Computed values

Sc2YAl2N5 (R3m), -1.5% biaxial strain in the (0001) plane by DFT (PBEsol) (remark: doubtful: the gap is so narrow that the bands may be crossed or inverted) => computed band gap 0.07 eV
Li2Zn2AsP (Cm), +2.4% uniaxial strain along [100] by r²SCANh => computed band gap 1.86 eV
SrCaNBr (R-3m) by hybrid DFT (HSE06) => computed band gap 3.23 eV
InCu₃O₂ (R-3m), P = 15 GPa by HSE12s+SOC => computed band gap 0.00 eV
Nb4AgPd (Cmmm) by hybrid DFT (HSE06) => computed band gap 0.00 eV
CsBeAs (P6₃/mmc) by DD-RSH-CAM+SOC => computed band gap 1.14 eV
SnSi₃ (P-4m2), P = 0.5 GPa by PBE0 => computed band gap 1.43 eV
PbNb2O6 (C2/m) by hybrid DFT (HSE06) => computed band gap 3.86 eV
VNi (P2₁/m) by HSE12s => computed band gap 0.00 eV
B₄P₃N (Imm2), +2% equibiaxial strain in (010) by hybrid DFT (HSE06) => computed band gap 0.89 eV
RbAlPH (P63mc), +1.5% biaxial strain in the (0001) plane by B3LYP+SOC => computed band gap 3.51 eV
Na₃Ag₂AuC₆ (C2/m) by hybrid DFT (HSE06) => computed band gap 1.89 eV
HfNi2Ge (P63/mmc) by hybrid DFT (HSE06) => computed band gap 0.00 eV
InSb₃STeSe₄ (Cm) by GW (G0W0@HSE06) => computed band gap 0.82 eV
Au₂InZn₃ (P-4m2) by hybrid DFT (HSE06) => computed band gap 0.00 eV
MgZn₄S₅ (I-4m2) by DFT (r2SCAN) => computed band gap 2.89 eV